Computed values

According to MACE-MPA-0 (machine-learned potential), trigonal Sc6O [P-31m, #162] (under an applied pressure of 1 GPa) has a lowest zone-center optical phonon frequency (negative if imaginary) of 145.5 cm^-1.